Simulation summary

pristine In₀.₅Ga₀.₅As(110), etch step *AsH + HF(g) → F (on 1 Ga) + *AsH-H (HF splitting its H-F bond; once the site has reacted with 1 HF), 1.46 nm² cell by r2SCAN+rVV10 (remark: the alloy is an ordered stand-in) -> interatomic distance between the newly bonded As and H atoms in the product 1.50 Å